Calculated properties

adsorbed MoOCl2 on the Si-terminated (110) surface of Mo3Si at a preadsorbed Si coverage of 17.7 atoms nm⁻², 1.35 nm² cell | optB88-vdW//rev-vdW-DF2 (remark: the same calculation in rev-vdW-DF2 missed its lab check on clean surfaces; the search may have missed a lower arrangement of the layer) | ΔE_ads (negative for stable adsorption): -3.41 eV
monoclinic ZrO2, (La_Zr + H_i) complex, charge -1, spin 1/2, about C1 symmetry, nucleus: Zr with 7 O at 2.09 to 2.27 Å, 3.32 Å from the atom with the most spin | PBEsol on HSE06 geometries (remark: not checked against measurements; this charge is never the stable one; the sign means little, as η is near 1) | ⁹¹Zr quadrupole coupling constant C_Q: -18.5 MHz
4H-SiC (P63mc) with Mn on 6.25% of the Si sites (3.0×10²¹ cm⁻³), periodic array of neutral dopants, site beside 4 C (quasi-cubic), at the undoped r2SCAN lattice, site symmetry 3m, no spin-orbit coupling | r2SCAN meta-GGA (remark: not checked against measurements; another form is close in energy, and other methods may prefer it) | majority-spin Mn d level center in the VB relative to the VBM: -0.75 eV | bottom of the majority-spin Mn d level in the valence band (above the valence band edge): -1.33 eV | top of the Mn d level in the VB, majority spin, relative to the VBM: -0.17 eV | Mn d level filling (majority spin, valence band): 100 % | share on Mn of the majority-spin Mn d level in the valence band: 35 %
reaction Ir(C2H4)2(Cp)* → Ir(C2H4)(Cp)* + C2H4* on Ir(211) | r2SCAN+rVV10//rev-vdW-DF2 (remark: the same calculation in rev-vdW-DF2 missed its lab check; an adsorbate's ring lies on the surface, and has nearly left its metal; it probably has a faster way to split; only an estimate, as no saddle converged; further bonds break past the saddle) | activation energy (E_a) relative to the adsorbed reactant state: 0.26 eV